We ran rev-vdW-DF2 on a 3-layer stack of BN in Ab Ca Ab stacking (stacking sequence read from the bottom up, capital letters denote anions) (remark: not checked against measurements) and found that its van der Waals gap between the facing atomic planes of layers 1 and 2 from the bottom is 3.270 Å and its van der Waals gap between the facing atomic planes of layers 2 and 3 from the bottom is 3.270 Å.